Computed values

Compound; Theory; Remark; Hirshfeld charge on Ru in the product [e]; Hirshfeld charge on Si in the product [e]
gas-phase insertion reaction of SiCl2 with RuOF4 giving RuO(SiCl2F)F3; ωB97X-D3(BJ); a species has a lower, rearranged form; 0.76; 0.35